First-principles data

At the DFT-r2SCAN level, an In atom (bonded to 5 O; 3.26 Å from the defect) at an O vacancy holding one H (charge +1; as H on metal; the missing O was bonded to 2 In and 1 Ga; nearest metals In at 2.0 Å, In at 2.2 Å, Ga at 2.9 Å, Ga at 3.1 Å and Zn at 3.2 Å) in amorphous InGaZnO4 of low density (5.53 g/cm³) (remark: such values missed their lab check, which had only other elements; a learned potential made the glass) shows a ¹¹⁵In nuclear quadrupole coupling constant (C_Q) of -73 MHz and a quadrupole asymmetry parameter η of 0.27.
According to transition-state theory on ωB97M-V//r2SCAN+rVV10, the reaction O-HfCl3* + iPrOH → O-HfCl2(OiPr)* + HCl (co-reactant's ligand exchange; following O-H* + HfCl4 → O-HfCl3* + HCl; the grafted Hf is bonded to one O and one OH of the surface) on α-cristobalite SiO2(101) with single silanols (one OH per surface Si) at 4.9 per nm² (1.63 nm² slab cell) (remark: r2SCAN+rVV10 missed its lab check on barriers; the products lie above the transition state) has a log10 of the surface reaction rate constant in s⁻¹, starting from the adsorbed state, at 400 °C of 5.3.